Computed values

Crystal, Space group, Functional, Result
Cu₃V₂O₈ (copper vanadium oxide), "P2₁/c, #14", DFT (r2SCAN), net magnetic moment 0.0 μB/atom
ordered AgI₀.₇₅Br₀.₂₅, "I-42m, #121", r²SCAN+rVV10, bulk over shear modulus 10.1; longitudinal sound speed 2.59 km/s; transverse sound speed 0.77 km/s; mean sound speed 0.87 km/s; Debye temperature 81 K; minimum lattice thermal conductivity 0.22 W/(m K)